First-principles data

* wurtzite-phase Al0.67Sc0.33N(0001) layer between two aluminum (111) contacts held at the same potential, 8 cation planes thick, ordered alloy with zigzag chains of the rarer cation, fcc Al strained to fit the film, abrupt single-domain model, polarized from bottom to top, with one N vacancy in the layer of cation plane 4 from the bottom, one per 55 Å², neutral cell, planes counted from the interface that the polarization points away from: r2SCAN+rVV10 (remark: not checked against measurements; an electrode reconstructed) density of states at the Fermi level in cation plane 1 0.049 per eV per cation, density of states at the Fermi level in cation plane 2 0.0068 per eV per cation, density of states at the Fermi level in cation plane 3 0.0016 per eV per cation, density of states at the Fermi level in cation plane 4 0.0016 per eV per cation, density of states at the Fermi level in cation plane 5 0.00031 per eV per cation, density of states at the Fermi level in cation plane 6 0.00088 per eV per cation
* shorted capacitor of tetragonal (P4mm) PbTiO3 (001) on SrO-ended SrRuO3(001) and under SrO-ended SrMoO3(001), 17 cation planes thick, ending in TiO2, cubic perovskite SrRuO3 and cubic perovskite SrMoO3 strained to fit the film, abrupt single-domain model, polarized away from the top interface, reached by spontaneous reversal from the opposite polarity, planes counted from the interface that the polarization points away from: r2SCAN+rVV10 (remark: not checked against measurements) density of states at the Fermi level in cation plane 1 0.010 per eV per cation, density of states at the Fermi level in cation plane 2 0.00057 per eV per cation, density of states at the Fermi level in cation plane 3 0.00022 per eV per cation, density of states at the Fermi level in cation plane 4 2e-05 per eV per cation, density of states at the Fermi level in cation plane 5 9.2e-06 per eV per cation, density of states at the Fermi level in cation plane 6 2.2e-06 per eV per cation
* a shorted capacitor of wurtzite Zn0.67Mg0.33O (0001) between Pd(111) electrodes, 8 cation planes thick, ordered alloy with zigzag chains of the rarer cation, fcc Pd strained to fit the film, abrupt single-domain model, planes counted from the interface that the polarization points away from: r2SCAN+rVV10 (remark: not checked against measurements) density of states at the Fermi level in cation plane 1 0.041 per eV per cation, density of states at the Fermi level in cation plane 2 0.0033 per eV per cation, density of states at the Fermi level in cation plane 3 0.00033 per eV per cation, density of states at the Fermi level in cation plane 4 5.7e-05 per eV per cation, density of states at the Fermi level in cation plane 5 0.00015 per eV per cation, density of states at the Fermi level in cation plane 6 0.0011 per eV per cation
* a shorted capacitor of polar (Pca21) Hf0.5Zr0.5O2 (001) between Mo(110) electrodes, 8 cation planes thick, ordered alloy, bcc Mo strained to fit the film, abrupt single-domain model, polarization counted from cubic fluorite, with Pt in place of the metal of the electrode's first plane at its top interface, polarized toward the top interface, planes counted from the interface that the polarization points away from: r2SCAN+rVV10 (remark: not checked against measurements; an electrode reconstructed) density of states at the Fermi level in cation plane 1 0.073 per eV per cation, density of states at the Fermi level in cation plane 2 0.0033 per eV per cation, density of states at the Fermi level in cation plane 3 0.00017 per eV per cation, density of states at the Fermi level in cation plane 4 1.4e-05 per eV per cation, density of states at the Fermi level in cation plane 5 4.4e-05 per eV per cation, density of states at the Fermi level in cation plane 6 0.00056 per eV per cation